Calculated properties

Q: What does r²SCAN give for a ZnP$_4$O$_{11}$(010) slab (space group P-1) (half a layer of O termination above O, half a layer of O and P$_2$O$_2$)?
A: The surface energy is 0.6 J/m².

Q: What does r²SCAN give for a MoO$_3$(010) slab (space group Pc) (O termination above MoO)?
A: The surface energy is 0.6 J/m².

Q: What does r2SCAN+rVV10 give for a Ge$_3$As$_2$Se$_6$(0001) slab (space group R-3m) (Se termination above As)?
A: The surface energy is 0.2 J/m².

Q: What does r²SCAN give for a ZrTaC$_2$(0001) slab (space group R-3m) (half a layer of Zr termination above C)?
A: The surface energy is 3.7 J/m².

Q: What does r2SCAN+rVV10 give for the (001) surface of ZnC4N2S4O8F12 (space group P21/c) (ending in F (out of NOF) over F, CF, NO (out of NOF), S, OF, S, O, C, O, ZnF4, O, C, O, S, OF, S and NOF)?
A: The surface energy is 0.1 J/m².

Task: estimate the r²SCAN result for a scheelite-type YVO$_4$(112) slab (O termination above O).
Answer: surface energy 1.0 J/m²

Task: estimate the r²SCAN result for the (10-10) surface of hexagonal ReB2 (space group P63/mmc) (ending in ReB2 over ReB2).
Answer: surface energy 3.4 J/m²

Q: What does r²SCAN give for a Ca$_2$Pd$_3$GaSi$_4$(112) slab (space group P-4m2) (PdSi termination above Ca$_2$PdGaSi$_2$)?
A: The surface energy is 1.0 J/m².